Calculated properties

[a mean-field microkinetic model on rev-vdW-DF2 (worse than guessing on published processes)] thermal ALD of Rh on Rh(100) from Rh(CH2CHCH2)3, then O2, then H2, doses: 10 Pa for 2 s then 100 Pa for 10 s then 100 Pa for 10 s, with 5 s purges (remark: this model missed its lab check; the precursor already loosens a ligand as it lands; the model has no sink for the precursor's carbon, so any that stays limits growth; saturation is unsure, as dense layers rebuild the surface; the precursor may go on decomposing, so the real window may end far lower; the film may be impure): lowest deposition temperature within the ALD window, scanned from 50 to 400 °C = 50 °C
[a mean-field microkinetic model on RPBE//rev-vdW-DF2 (worse than guessing on published processes)] thermal ALD of Ru films on a Ru(10-11) substrate by alternating pulses of Ru(η4-C4H6)(η6-C6H5Et) and HCOOH, doses: 10 Pa for 2 s then 100 Pa for 10 s, with 5 s purges, PhEt: ethylbenzene (remark: this model missed its lab check; the precursor already loosens a ligand as it lands; the model has no sink for the precursor's carbon, so any that stays limits growth): lowest deposition temperature within the ALD window, scanned from 50 to 400 °C = 300 °C
[a mean-field microkinetic model on rev-vdW-DF2 (worse than guessing on published processes)] thermal atomic layer deposition of iridium on the Ir(100) surface from Ir(EtCp)(chd) followed by H2, doses: 10 Pa for 2 s then 100 Pa for 10 s, with 5 s purges, chd: 1,3-cyclohexadiene (remark: this model missed its lab check; the model has no sink for the precursor's carbon, so any that stays limits growth; the precursor may go on decomposing, so the real window may end far lower; the film may be impure): lowest deposition temperature within the ALD window, scanned from 50 to 400 °C = 275 °C
[a mean-field microkinetic model on rev-vdW-DF2 (worse than guessing on published processes)] Ni thermal ALD process Ni(CH2CHCH2)2/NH3/H2 on Ni(111), doses: 10 Pa for 2 s then 100 Pa for 10 s then 100 Pa for 10 s, with 5 s purges (remark: this model missed its lab check; the model has no sink for the precursor's carbon, so any that stays limits growth; the precursor may go on decomposing, so the real window may end far lower; the film may be impure; by-products leave only because the model's crowding weakens their binding): lowest deposition temperature within the ALD window, scanned from 50 to 400 °C = 150 °C